DFT results

Formula  Space group  Theory  Result
strontium nickel iridium oxide (Sr3NiIrO6)  R-3c, no. 167  r²SCAN+U  quadrupole coupling size (Ni) 24.6 MHz; highest NQR line (Ni) 12.9 MHz; field gradient Vzz (O) 7.17 ×10²¹ V/m²; field gradient's asymmetry (O) 0.89; quadrupole coupling size (O) 4.44 MHz; highest NQR line (O) 1.20 MHz
lanthanum palladium phosphide (La2Pd8P)  Amm2, no. 38  r²SCAN  plasma frequency 2.95 eV; rms Fermi velocity 4.02 ×10⁵ m/s; resistivity times mean free path 24.3 ×10⁻¹⁶ Ω m²; lowest plasma frequency 2.14 eV; highest plasma frequency 3.89 eV; resistivity times mean free path along best axis 14.2 ×10⁻¹⁶ Ω m²
elpasolite Rb2KGaF6  Fm-3m  GW (G0W0@r²SCAN)  calculated band gap 10.89 eV
Bi3OTe3  P63/m  r²SCAN+rVV10  interband ε2 (0.5 eV) 22; interband ε2 (0.75 eV) 6.0; interband ε2 (1 eV) 2.0; interband ε2 (1.25 eV) 0.81; interband ε2 (1.5 eV) 0.63; interband ε2 (2 eV) 10
IrO(Se2O5)(SeO3)  Cc  r²SCAN+rVV10  mean electron mass 4.70 electron masses
CsCl-type ReTi  -  r²SCAN  colour CIELAB (L*) 73; colour CIELAB (a*) -1; colour CIELAB (b*) -2; colour CIELAB (C*) 3
intermetallic Li17Ag3Sn6  P31m, no. 157  r²SCAN  plasma frequency 4.18 eV; rms Fermi velocity 6.79 ×10⁵ m/s; resistivity times mean free path 20.9 ×10⁻¹⁶ Ω m²; lowest plasma frequency 2.41 eV; highest plasma frequency 4.83 eV; resistivity times mean free path along best axis 16.5 ×10⁻¹⁶ Ω m²
intermetallic Sr3In  P4/mmm, no. 123  r²SCAN  wavelength (dip in reflectance) 420 nm; reflectance (dip in reflectance) 36 %